When a film of tetragonal TlInTe₂(110) on tetragonal SnO₂(110) is calculated with r2SCAN+rVV10, the interface separation energy is 0.377 J/m^2, the shortest distance across the interface is 2.71 angstrom and the potential step due to the interface dipole is -1.44 eV.
When the W₀.₂₅Mo₀.₇₅Te₂/MoTe₂ vdW heterojunction is calculated with r2SCAN+rVV10 with HSE06 band edges, the band offset CBM(Mo₀.₇₅W₀.₂₅Te₂) − CBM(MoTe₂) is 0.0678 eV.
When the AlSb₀.₉₃₇₅As₀.₀₆₂₅/InSb₀.₆₈₇₅P₀.₃₁₂₅ interface, coherently strained to (001)-oriented Al₀.₀₆₂₅Ga₀.₉₃₇₅Sb is calculated with HSE06 + spin-orbit coupling, the band offset VBM(AlAs₀.₀₆₂₅Sb₀.₉₃₇₅) − VBM(InP₀.₃₁₂₅Sb₀.₆₈₇₅) is -0.428 eV and the calculated bandgap of AlSb0.9375As0.0625 is 1.51 eV.
We ran r2SCAN+rVV10 on a film of hexagonal NdGa₂(10-11) on trigonal Cs₂PtC₂(10-10) (remark: this method failed a lab check: work of separation) and found that its interface separation energy is 0.366 J/m^2.
When fcc Th(100)/monoclinic Bi₂In₄S₉(100) is calculated with r2SCAN+rVV10 with HSE06 band edges (remark: this method failed a lab check: a barrier's change between two metals on one substrate), the n-type Schottky barrier height is 0.201 eV and the p-type Schottky barrier height is 2.10 eV.
We ran r2SCAN+rVV10 on a film of A15 Nb₃Au(110) on bcc W(110) and found that its interface separation energy is 5.06 J/m^2, its shortest distance across the interface is 2.54 angstrom and its contact potential difference is -0.836 eV.
When the cubic Si(100)/scheelite CaWO₄(001) heterojunction is calculated with r2SCAN+rVV10 with HSE06 band edges, the band offset VBM(Si) − VBM(CaWO₄) is 5.01 eV and the band offset CBM(Si) − CBM(CaWO₄) is 0.545 eV.
When the Al₀.₃₁₂₅Ga₀.₆₈₇₅As₀.₆₈₇₅P₀.₃₁₂₅/AlAs interface, coherently strained to (001)-oriented GaAs is calculated with HSE06 + spin-orbit coupling, the band offset CBM(AlAs) − CBM(Al₀.₃₁₂₅Ga₀.₆₈₇₅As₀.₆₈₇₅P₀.₃₁₂₅) is -0.207 eV, the band offset VBM(Al₀.₃₁₂₅Ga₀.₆₈₇₅As₀.₆₈₇₅P₀.₃₁₂₅) − VBM(AlAs) is 0.308 eV, the calculated bandgap of Al₀.₃₁₂₅Ga₀.₆₈₇₅As₀.₆₈₇₅P₀.₃₁₂₅ is 1.87 eV and the calculated bandgap of AlAs is 1.97 eV.
We ran r2SCAN+rVV10 on Fm-3m HfC(100) on R-3 BaSnF6(10-10) (remark: this method failed a lab check: work of separation) and found that its interface separation energy is 0.863 J/m^2.
When a film of tetragonal TiAl₃(001) on hexagonal MoSe₂(0001) is calculated with r2SCAN+rVV10 (remark: this method failed a lab check: work of separation), the interface separation energy is 0.994 J/m^2.
When Fm-3m Au(111) on R-3m KLuS2(0001) is calculated with r2SCAN+rVV10 with HSE06 band edges (remark: this method failed a lab check: a barrier's change between two metals on one substrate), the n-type Schottky barrier height is 3.05 eV and the p-type Schottky barrier height is 0.235 eV.
When the orthorhombic GeS(001)/scheelite-type HfGeO₄(001) heterojunction is calculated with r2SCAN+rVV10 with HSE06 band edges, the band offset VBM(GeS) − VBM(HfGeO₄) is 3.21 eV and the band offset CBM(GeS) − CBM(HfGeO₄) is -1.34 eV.